{"compound": "Ti5Mo4Ni", "space_group": "P4/mmm", "method": "EAM (force field)", "mean atomic volume [Å^3/atom]": 16.0}
{"compound": "corundum-type vanadium sesquioxide", "space_group": "No. 167", "method": "SCAN", "net spin moment [μB per atom]": 0.80}
{"compound": "La2Pd3PtAgGa3", "space_group": "Cm", "system": "-3% biaxial strain in the (001) plane", "method": "PBEsol", "longest center-to-vertex distance in the Pt coordination polyhedron [Å]": 2.995, "strain component in the direction normal to (001) [%]": 3.976}
{"compound": "HfPdAgAl", "space_group": "F-43m", "method": "r²SCAN", "B_0 [GPa]": 151}
{"compound": "tetragonal Nb4Ag3Au5", "space_group": "No. 107", "method": "MACE-MPA-0 (machine-learned potential)", "enthalpy of formation [eV atom⁻¹]": -0.08}
{"compound": "rhombohedral CdHg3MgTe5", "space_group": "No. 160", "system": "at 1.5 GPa", "method": "r²SCAN", "mean atomic volume [Å^3/atom]": 33.9}
{"compound": "tetragonal Ta2Co", "space_group": "No. 140", "system": "+0.8% uniaxial strain along [001]", "method": "EAM (force field)", "elastic strain energy [meV atom⁻¹]": 0.357, "σ (uniaxial, tension positive) [GPa]": 0.920}
{"compound": "rhombohedral Sn7S2Se2Te3", "space_group": "No. 166", "method": "MACE-MPA-0 (machine-learned potential)", "remark": "without LO-TO splitting", "ω_max(Γ) [1/cm]": 206}
{"compound": "trigonal Pb7SiC4", "space_group": "No. 156", "system": "at 2 GPa", "method": "r2SCAN+rVV10", "unit-cell parameter a [Å]": 3.570, "cell length c [Å]": 24.98, "crystallographic density D_x [g/cc]": 9.198, "mean nearest-neighbor separation [Å]": 2.172, "minimum distance from C to its nearest neighbors [Å]": 1.316, "longest center-to-vertex distance in the C coordination polyhedron [Å]": 2.272}
{"compound": "trigonal Ge3Cl2Br4", "space_group": "No. 164", "system": "+2.4% biaxial strain in the (0001) plane", "method": "B3PW91", "calculated bandgap energy [eV]": 3.40}
{"compound": "tetragonal Pb2GeSiP4", "space_group": "No. 82", "system": "on the lattice of Hg2GeSiP4", "method": "SCAN+rVV10", "DOS within ~0.2 eV of E_F [states/eV per atom]": 0.274}
{"compound": "C3H3N7S3", "space_group": "P-1", "method": "r2SCAN+D3(BJ)", "remark": "doubtful", "conduction-band effective mass [m_e]": 1.46}
{"compound": "rhombohedral YIn5AlN7", "space_group": "No. 160", "method": "PBEsol", "mean atomic volume [Å^3/atom]": 12.2}
{"compound": "B-tantalum pentoxide", "space_group": "No. 15", "system": "+2.25% uniaxial strain along [100], other dimensions held", "method": "r²SCAN", "elastic strain energy [meV atom⁻¹]": 5.581, "σ (uniaxial, tension positive) [GPa]": 6.997}
{"compound": "monoclinic ordered Nb0.3Ta0.7", "space_group": "No. 12", "system": "on the lattice of Nb3Mo7", "method": "TM", "calculated bandgap energy [eV]": 0.00}
{"compound": "monoclinic Rb2Al2BiAsH2", "space_group": "No. 6", "method": "HSE06", "calculated minimum direct energy gap [eV]": 1.871}